* Si$_{0.41}$Ta$_{0.36}$Mg$_{0.23}$O$_{1.75}$N$_{0.13}$ glass: HSE06 hybrid DFT (remark: a learned potential made the glass) calculated bandgap energy with band tails included 4.312 eV
* amorphous ZnSnO3, La on Sn's site, mean over sites: HSE06 hybrid DFT (remark: this method missed its lab check; a learned potential made the glass; only 2 of 6 sites gave a value) E$_{vert}$(-1→0) referenced to the valence band maximum 0.07 eV, unrelaxed charge transition level, energy below E$_{CBM}$, -1 → 0 in the -1 geometry 2.43 eV
* SiO$_2$-B$_2$O$_3$-Y$_2$O$_3$ glass (25.7 mol% B$_2$O$_3$ and 21.3 mol% Y$_2$O$_3$, balance SiO$_2$): r2SCAN+rVV10 (remark: a learned potential made the glass) κ$_{min}$ (Cahill-Pohl, 300 K) 1.0 W m-1 K-1, high-temperature minimum thermal conductivity (Cahill model) 1.1 W m-1 K-1, longitudinal sound velocity v$_l$ 5.26 km/s, transverse sound velocity 2.94 km/s
* Si$_{65}$N$_{30}$O$_5$ glass (mass density 2.504 g cm⁻³): r2SCAN+rVV10 (remark: a learned potential made the glass) κ$_{min}$ (Cahill-Pohl, 300 K) 1.3 W m-1 K-1, high-temperature minimum thermal conductivity (Cahill model) 1.6 W m-1 K-1, longitudinal sound velocity v$_l$ 8.30 km/s, transverse sound velocity 4.89 km/s